DFT results

Within r²SCAN, Sc<sub>6</sub>MnGa<sub>2</sub> in P-62m, No. 189 is found to have a volume of 21.1 Å³/atom.

Within r²SCAN, CaLa3O4Se3 in Amm2 is found to have a volume of 20.9 Å³/atom.

Within r²SCAN, Ba2MgZn4Sn3 in P-4m2 is found to have a volume of 25.2 Å³/atom.

Within r²SCAN, CrTi<sub>3</sub>S<sub>6</sub> in R-3, No. 148 is found to have a volume of 17.7 Å³/atom.